Computed values

Crystal & Space group & Method & Mean distance from the Ru site to its first shell of neighbours [Å] \\
\hline
RuNiGeSi & Pm, No. 6 & DFT-PBEsol & 2.550 \\